Al4Ga2Sb3As3 (Pmm2); LDA; ΔEf -0.23 eV atom⁻¹
InCuZr (F-43m); SCAN; volume 19.6 Å³/atom
HfTiCAs (P63mc); r2SCAN; mass density 8.911 g/cc; mean distance to the closest neighbouring atom 2.342 Å; lattice parameter along the a axis 3.345 Å; cell length c 12.05 Å; ⟨dNN⟩ (Hf site, 3-fold coordination) 2.291 Å
NbCa3N3 (Cmcm); r2SCAN; calculated minimum direct band gap 0.938 eV
ordered BBr0.5I2.5 (Pm), 4 GPa; r²SCAN+D3(BJ); calculated minimum direct band gap 2.475 eV
La4N3 (Pm-3m); optB88-vdW; volume 20.9 Å³/atom
cubic strontium dichloride, -0.8% uniaxial deformation along [110]; rVV10; energy relative to the unstrained structure 0.175 meV per atom; uniaxial tensile stress (negative in compression) -0.246 GPa
CdRb4P2 (R-3m); DSH; calculated electronic band gap 1.81 eV
WTa (P21/m); LAK; volume 17.6 Å³/atom
ordered W0.125Mo0.875 (I4/mmm); EAM (force field); softest optical mode frequency at q = 0 (negative if unstable) 139.7 cm^-1
BaLiAs (P63/mmc); GW (G₀W₀@HSE06); calculated minimum direct band gap 1.824 eV
Ga5P2AsBi2 (C2); r²SCAN+SOC; ΔEf -0.24 eV atom⁻¹
Au2AgPd9 (P-3m1); r2SCAN; ΔEf -0.06 eV atom⁻¹
LaTiAs (P4/nmm); r2SCAN; mass density 6.383 g/cc; mean distance to the closest neighbouring atom 2.824 Å; lattice parameter along the a axis 4.062 Å; cell length c 8.253 Å; ⟨dNN⟩ (Ti site, 8-fold coordination) 2.783 Å
PtAl3 (P63/mmc); r2SCAN; average DOS within approximately ±0.2 eV of the Fermi level 0.398 states/eV per atom
ordered Cd0.25Hg0.5Zn0.25Te0.25S0.75 (Amm2), shear strain of +2.25% between the [010] and [001] directions; Stillinger-Weber (force field); energy relative to the unstrained structure 1.337 meV per atom; shear component of the stress tensor 0.738 GPa